DFT results

SrAuAs (strontium gold arsenide) (space group P6₃/mmc)
functional: vdW-DF3-opt2
bulk modulus: 61 GPa

WGe₂ (tungsten germanide) (space group I4/mmm), +2.4% biaxial strain parallel to (001)
functional: LAK
V/N: 15.9 Å3/atom

Heusler TiRu2Ga (space group Fm-3m)
functional: GAM
bulk modulus: 203 GPa

InAlS3 (space group P63/mmc), +2% biaxial strain in the (10-10) plane
functional: PBEsol
V/N: 20.8 Å3/atom